First-principles data

1. hexagonal boron nitride, (0001) plane strained biaxially by +2%, remaining dimensions unchanged: GW (G₀W₀@PBE) calculated energy band gap 4.83 eV; vs experiment: unstrained BN (hexagonal, P63/mmc): band gap 5.8 eV (direct)
2. SnSe2, sheet: HSE06 ionization energy 6.59 eV
3. ordered Sc0.4Ga0.2Al0.4N (R3m): PET-OMAD-S (machine-learned potential) bulk elastic modulus 166 GPa
4. ordered Sn0.1Si0.4Ge0.5 (I-4), +1% uniaxial strain parallel to [100]: HSE06@PBE calculated energy band gap 1.02 eV
5. niobium molybdenum rhenium sulfide (NbMo2ReS8) (P-6m2), -2.25% isotropic strain within the (0001) plane: PBE+D3(BJ) a-axis length 3.129 angstrom, lattice parameter c 23.92 angstrom, density ρ 5.956 g/cm3, ⟨dNN⟩ 2.403 angstrom, shortest Mo–neighbor distance in the first coordination shell 2.394 angstrom, longest Mo–X distance (X = first-shell neighbor) 2.398 angstrom
6. Ni2Cu3Al intermetallic (Pm): LDA N(E) within ~0.4 eV of EF 0.744 states/eV per atom, spin polarization ratio near the Fermi energy -29.77 %, highest spin magnetic moment among all atomic sites 0.388 μ_B
7. chromium(II) selenide (P6_3/mmc): HSE06 (remark: not the ground state) calculated energy band gap 0.00 eV
8. ordered SrHf0.5Ti0.5O3 (P4mm): PBE+rVV10L mean atomic volume 13.2 Å3/atom